amorphous InGaZnO4, O atom (bonded to 1 In and 2 Ga at 1.84 to 2.16 Å), non-defective cell, melt-quench realization 2
functional: LAK on r²SCAN geometries
remark: such values missed their lab check; a learned potential made the glass
¹⁷O quadrupolar coupling constant C_Q: 4.56 MHz